Q: What does HSEsol give for Mn substituting for Co (site 1 of 2) in YCo3O6 (space group C2/m) (1 in 9)?
A: The calculated HOMO-LUMO gap is 2.433 eV, the total spin magnetic moment of the cell is 4 μ_B and the largest on-site spin moment is 3.723 μ_B.

Task: estimate the PBEsol result for chlorine incorporated on the nitrogen sublattice (ClN) (site 1 of 2) in tetragonal Nb4N3 (on 1 of 15 sublattice sites).
Answer: density of states within about 0.4 eV of the Fermi energy 0.413 states/eV per atom

Q: What does HSE06 give for monoclinic LaYO4 (space group Cm)?
A: The calculated band gap E_g is 5.49 eV.

Q: What does r²SCAN give for the (10-10) surface of Rh2Au3Zn4 (space group P-3m1) (11.1 Å film)?
A: The mean nearest-neighbor separation is 2.556 Å, the slab thickness between the outermost nuclei is 9.976 Å and the shortest interatomic distance d_min is 2.452 Å.